1. gaseous Ru(OMe)3⁺, triplet, cation of: trimethoxoruthenium: ωB97X-D3(BJ) Hirshfeld charge on the Ru atom 0.84 e, least positive Hirshfeld charge on one methoxo ligand 0.04 e, most positive Hirshfeld charge on one methoxo ligand 0.06 e, Hirshfeld spin population on the Ru atom 1.51, lowest Hirshfeld spin population on one methoxo ligand 0.14, highest Hirshfeld spin population on one methoxo ligand 0.17
2. m-hafnium oxide, lithium atom occupying a hafnium lattice site, charge -2, spin 1/2, about C1 symmetry, nucleus: Hf with 7 O at 2.04 to 2.22 Å, 2.21 Å from the atom with the most spin: HSE06 (remark: this charge is never the stable one; the isotropic part lacks core polarization) isotropic ¹⁷⁷Hf hyperfine coupling a -17.7 MHz, axial ¹⁷⁷Hf hyperfine coupling b (A∥ = a + 2b) -0.75 MHz
3. interfacial Zn in the Cu(111)/N-TiN(111) coincidence interface (N-terminated TiN), one solute atom per 0.66 nm², matched at 4:3 surface cells, rotated by 30°, TiN strained by -2.4% and -2.4%: RPBE (remark: the same calculation in r2SCAN missed its lab check; an idealized interface, with no sites tried inside the TiN) Rice-Wang change in the work of separation per solute atom (negative if embrittling) (solute on the Cu fracture surface) -0.19 eV
4. Rh(Me-amd)(CO)2 adsorbed on Rh(111) precovered with 23.5 B per nm², 1.57 nm² cell, Me-amd: N,N'-dimethylacetamidinate: rev-vdW-DF2 (remark: the surface itself rearranges; an adsorbed state may be short-lived; the layer has a lower arrangement that the search missed; the search may have missed a lower arrangement of the layer) longest C-N bond length within the adsorbate 1.47 Å, C-C bond length within the adsorbate 1.50 Å, longest Rh-C bond length within the adsorbate 2.15 Å, longest C-O bond length within the adsorbate 1.38 Å
5. alpha-alumina, carbon atom occupying an oxygen lattice site, charge +4, C relaxed off the site, like an interstitial beside a vacancy, no free-carrier scattering, 1e20 defects/cm³, averaged over directions: r2SCAN + T-matrix and Boltzmann transport (remark: this method missed its lab check on dopants that give free carriers; the defect's scattering is probably a little low) reduction of the lattice thermal conductivity at 300 K 35 %, added thermal resistivity at 300 K 14 m K/kW
6. wurtzite AlN with Mg on 25% of the cation sites and Ti on 25% of the cation sites, stress-free, one quasi-random Al24Mg12Ti12N48 cell: LDA longitudinal sound speed along c at open circuit 8.29 km/s
7. zinc-blende boron arsenide, boron vacancy, net spin 2 μB at charge -1 and 1 μB at charge -2: DD-r2SCAN (remark: the spin is unsure; such values missed their lab check) vertical emission energy if radiative (electron capture at charge -1) 0.61 eV, vertical photoionization energy (electron release from charge -2) 0.90 eV, vertical emission energy if radiative (hole capture at charge -2) 0.98 eV, vertical photoionization energy (hole release from charge -1) 1.27 eV
8. Hf-substituted perovskite SrTiO3 (1 Hf on Ti sites per 4 formula units), (001) film at -3% biaxial strain, space group P4, pseudocubic axes a ≤ b: PBEsol on r2SCAN+rVV10 geometries (remark: not checked against measurements; for one orientation of the dopants) mean Born effective charge of Ti along a 6.94 e, mean Born effective charge of Ti along b 6.94 e, mean Born effective charge of Ti along c 5.62 e, mean Born effective charge of O along a -3.09 e, mean Born effective charge of O along b -3.09 e, mean Born effective charge of O along c -2.81 e
9. Hf0.5Zr0.5O2/SiO2 on a (001)-oriented silicon substrate, mean line of the regular O atoms inside the amorphous Hf0.5Zr0.5O2 in a stack: r2SCAN ΔSCF on HSE06 geometries (remark: one small model of the interface; includes this model's interface dipole) core-level O 1s binding-energy shift (relative to the mean line inside the amorphous SiO2 on the channel's upper face) -1.52 eV
10. wurtzite Al0.67Sc0.33N with Ge on 12.5% of the cation sites and compensating vacancies on 4.17% of the cation sites, stress-free, one quasi-random Al24Sc16Ge6N48 cell, single domain: PBEsol (remark: not checked against measurements) elastic constant C11 260 GPa, elastic constant C12 130 GPa, elastic constant C13 108 GPa, elastic constant C33 186 GPa, elastic constant C44 85 GPa
11. monoclinic (P21/c) Hf0.5Zr0.5O2 with Ti on 6.25% of the cation sites, clamped to the polar phase's (001) plane at -2% biaxial strain, in its own lowest orientation, one quasi-random Hf15Zr15Ti2O64 cell: r2SCAN+rVV10 (remark: not checked against measurements) mean static permittivity (at fixed strain) 18.8, static permittivity normal to the film (at fixed strain, with its long axis along the film's normal and its twofold axis in the film's plane) 15.8, mean optical permittivity 4.89, lowest principal static permittivity (at fixed strain) 15.3, middle principal static permittivity (at fixed strain) 20.0, highest principal static permittivity (at fixed strain) 21.0
12. fluorinated m-ZrO2(-111), F areal density 18.0 × 10¹⁴ cm⁻², ligand transfer F* + Hhfac → hfac* + HF, which hands hfac to a top Zr atom (originally bonded to 5 F and 3 O), 1.33 nm² cell: rev-vdW-DF2//r2SCAN+rVV10 (remark: not checked against measurements; includes a rearrangement after desorption; the starting site has a lower form; the surface is metastable, as it has a lower form) desorption energy of the gaseous product -0.52 eV
13. polar orthorhombic (Pca21) HfO2 with Er on 6.25% of the cation sites and compensating vacancies on 1.56% of the O sites, stress-free, one quasi-random Hf30Er2O63 cell, uniform polarization reversal with oxygen crossing the cation planes, through Pbcm: HSE06 on r2SCAN+rVV10 geometries (remark: not checked against measurements) switching barrier 193.6 meV per formula unit
14. anatase titanium dioxide, hafnium atom occupying a titanium lattice site: DD-RSH-CAM (remark: this charge state isn't settled) distance from the Hf atom to its nearest neighbour, O (charge +2) 1.96 Å, displacement of the Hf atom from the lattice site (charge +2) 0.07 Å, distance from the Hf atom to its nearest neighbour, O (charge 0) 2.03 Å, displacement of the Hf atom from the lattice site (charge 0) 0.00 Å
15. clean Si0.75Ge0.25(001)-2×1, band of the Si-Ge stretch of GeH3 bonded to Si (mixed with the motion of the slab's own bonds; one mode per cell) at the reacting site after the step GeH4(g) → GeH3* + H* (at the two atoms of one dimer (bare Si and bare Si)), 2.4 nm² cell: r2SCAN+rVV10 (remark: not checked against measurements; this method's intensities are noisy on Si and Ge, and weak ones by twofold or more; the product may have lower forms) infrared intensity (per cell, field normal to the surface) 0.0 km/mol
16. monoclinic (P21/c) Hf0.5Zr0.5O2 with Ge on 6.25% of the cation sites, clamped to the polar phase's (111) plane at +2% biaxial strain, in its own lowest orientation, one quasi-random Hf15Zr15Ge2O64 cell: LDA (remark: not checked against measurements) shortest edge of the pseudocubic cell 4.900 Å, middle edge of the pseudocubic cell 5.078 Å, longest edge of the pseudocubic cell 5.248 Å